{"formula": "gas-phase dissociative ionization e⁻ + iPrOH → (CH3)2COH + H⁺ + 2 e⁻", "case": "parent molecule: isopropanol", "xc": "B2GP-PLYP-D3(BJ)//ωB97X-D3(BJ)", "remark": "this method's mean absolute error is over its lab check's limit", "0 K thermochemical threshold energy [eV]": 17.45}
{"formula": "substrate-free ZrO2 film with a thickness of 2 cation layers, cut parallel to the (111) plane of the polar Pca21 crystal", "case": "polar c axis, in-plane lattice parameters relaxed, as-cut surface areas, clean surfaces, faces labeled by the as-cut polarization", "xc": "r²SCAN+rVV10", "remark": "not checked against measurements; the film left that phase as it relaxed, and what it became depends on the search", "mean metal–ligand bond distance ⟨d⟩ in metal layer 1 numbered from the positive polar face [angstrom]": 2.153, "mean metal–ligand bond distance ⟨d⟩ in metal layer 2 numbered from the positive polar face [angstrom]": 2.140}
{"formula": "amorphous In-Ga-Zn-O (In:Ga:Zn = 5:1:3)", "case": "O atom (bonded to 2 In and 2 Zn; 3.08 Å from the defect) at an O vacancy holding one H (charge +1; as H on metal; the missing O was bonded to 2 In, 1 Ga and 1 Zn; nearest metals Ga at 2.0 Å, In at 2.3 Å, In at 2.5 Å, Zn at 2.5 Å and In at 3.4 Å)", "xc": "DFT (r2SCAN)", "remark": "such values missed their lab check; a learned potential made the glass", "¹⁷O quadrupole coupling C_Q (eQV_zz/h) [MHz]": 2.33, "asymmetry parameter η of the electric field gradient tensor": 0.38}
{"formula": "the aqueous cleavage of the Si-Br bond of Si(SiH3)3-Br (a cluster model of silicon after a halogen's etch) by water", "case": "3 further explicit waters, in pure water, associative path", "xc": "PBE0-D3(BJ)/SMD//B3LYP-D4", "remark": "this method missed its lab check; rough, as its top isn't a saddle", "Δ‡G at 25 °C (greatest increase from the reactants or any preceding local minimum) [kJ mol⁻¹]": 26.8, "log10 of the reaction rate per bond in 1/s from the Eyring equation for pure water at 25 °C": 8.1}